Calculated properties

optB88-vdW//rev-vdW-DF2 predicts that CH3N(ads) → CH3(ads) + N(ads) on the Ru(10-11) surface (remark: not checked against measurements) has a reaction energy (each species adsorbed separately) of -0.09 eV.